Calculated properties

B3LYP-D4/C-PCM predicts that the first intermediate in the aqueous cleavage of the Ge-O bond of Ge(OH)3-OGe(OH)3 (a cluster model of GeO2) by oxalic acid (3 further explicit waters, etchant at 1 mol/L, associative path; at this point: adduct) has a Ge-O distance (bond to the leaving group) of 1.790 Å.